FeCuN (P4/nmm)
functional: BEEF-vdW
volume: 10.3 Å³ per atom

CdAsSe3 (R-3)
functional: rVV10
volume: 26.6 Å³ per atom